{"formula": "Si3C2Ge", "sg": "No. 119", "case": "Al on the Si site (next to 4 C), 1 of 15 replaced", "xc": "DFT (PBE)", "substitution energy [eV]": -1.11}
{"formula": "Sc5Al3N8", "sg": "No. 12", "case": "neutral Sc-site vacancy (site 2 of 3), 32 atoms per supercell, pure elements as reference", "xc": "PET-OMat-S (machine-learned potential)", "ΔEf [eV]": 8.29}
{"formula": "MnCo", "sg": "No. 187", "case": "(11-20) slab, 4.9 Å thick film", "xc": "DFT-LDA", "remark": "doubtful", "vacuum work function [eV]": 4.18}
{"formula": "KSrCO3F", "sg": "P-6m2", "case": "(11-20) surface, 10.5 Å film", "xc": "r²SCAN+D3(BJ)-ATM", "specific surface energy [J/m2]": 0.58}
{"formula": "InGaSe2", "sg": "P4/mmm", "xc": "DFT-LDA", "near-Fermi-level density of states (DOS, window half-width ≈ 0.4 eV) [states/eV per atom]": 0.394}
{"formula": "B2 PtAl", "sg": "No. 221", "case": "(110) slab, 8.7 Å thick film", "xc": "DFT (PBE)", "remark": "doubtful: it includes the strain energy of another functional's geometry", "specific surface energy [J/m2]": 0.88}
{"formula": "In2Ga4AsP5", "sg": "No. 8", "xc": "r2SCAN meta-GGA", "calculated density [g cm⁻³]": 4.566, "average nearest-neighbour interatomic distance [angstrom]": 2.394, "a-axis lattice constant [angstrom]": 20.66, "unit-cell parameter b [angstrom]": 3.980, "c-axis length [angstrom]": 6.917, "angle β between the conventional lattice vectors a and c [°]": 109.2}
{"formula": "LaYTa2O8", "sg": "No. 5", "case": "neutral O-site vacancy (site 4 of 4), supercell size: 24 atoms", "xc": "DFT-LDA", "maximum host-atom displacement [angstrom]": 0.283}